Calculated properties

When an O atom (bonded to 3 Ga at 1.88 to 1.98 Å) in amorphous In-Ga oxide (In:Ga = 1:5) (defect-free, quenched sample 6) is calculated with HSE06 on r2SCAN geometries (remark: such values missed their lab check; a learned potential made the glass), the ¹⁷O C_Q is 6.81 MHz. When an O atom (bonded to 1 In and 2 Ga; 2.32 Å from the defect) at interstitial H (charge -1; as a hydroxyl; nearest metals Ga at 2.4 Å, Ga at 2.6 Å, In at 2.6 Å, Ga at 2.7 Å and In at 3.0 Å) in non-crystalline In-Ga oxide of metal composition In:Ga = 1:2 is calculated with HSE06 on r2SCAN geometries (remark: such values missed their lab check; a learned potential made the glass; metals trap two of the electrons, and in HSE06 such forms are almost never as stable as charge +1), the ¹⁷O C_Q is 5.27 MHz. When an O atom (bonded to 2 In and 1 Ga; 3.50 Å from the defect) at an O vacancy holding two H (charge 0; as two H on metals; the missing O was bonded to 4 In; nearest metals In at 2.2 Å, In at 2.2 Å, In at 2.3 Å, In at 2.4 Å and Ga at 3.7 Å) in non-crystalline In-Ga oxide of metal composition In:Ga = 2:1 is calculated with HSE06 on r2SCAN geometries (remark: such values missed their lab check; a learned potential made the glass), the ¹⁷O C_Q is 5.85 MHz. When an O atom (bonded to 2 Ga and 1 Zn; 3.18 Å from the defect) at interstitial H (charge -1; as a hydroxyl; nearest metals Zn at 2.6 Å, Ga at 2.6 Å, Zn at 2.7 Å, Zn at 2.8 Å and Ga at 2.9 Å) in non-crystalline Ga-Zn oxide of metal composition Ga:Zn = 1:1 is calculated with LAK on r2SCAN geometries (remark: such values missed their lab check; a learned potential made the glass; metals trap two of the electrons; the sign means little, as η is near 1), the ¹⁷O C_Q is 4.16 MHz. When an O atom (bonded to 2 Ga and 1 Zn; 2.80 Å from the defect) at an O vacancy (charge 0; the missing O was bonded to 2 Ga and 1 Zn; nearest metals Ga at 1.6 Å, Ga at 1.6 Å, Zn at 2.3 Å, Ga at 2.9 Å and Ga at 3.2 Å) in non-crystalline Ga-Zn oxide of metal composition Ga:Zn = 5:1 is calculated with LAK on r2SCAN geometries (remark: such values missed their lab check; a learned potential made the glass), the ¹⁷O C_Q is 4.57 MHz. We ran HSE06 on r2SCAN geometries on an O atom (bonded to 3 In and 1 Zn at 2.10 to 2.26 Å) in amorphous In-Ga-Zn oxide (In:Ga:Zn = 2:1:3) (defect-free, quenched sample 5) (remark: such values missed their lab check; a learned potential made the glass) and found that its ¹⁷O C_Q is 2.83 MHz.